## low-density a-InGaZnO4 (ρ = 5.24 g/cm³), O atom (bonded to 1 In and 2 Ga; 3.42 Å from the defect) at interstitial H (charge -1; as a hydroxyl; nearest metals Zn at 2.6 Å, In at 2.7 Å, In at 2.7 Å, Ga at 3.0 Å and Ga at 3.3 Å)
r2SCAN results
remark: such values missed their lab check; a learned potential made the glass; metals trap two of the electrons, and in HSE06 such forms are almost never as stable as charge +1; includes a lasting rearrangement of the glass
¹⁷O C_Q: 4.90 MHz
asymmetry parameter of the nuclear quadrupole interaction: 0.74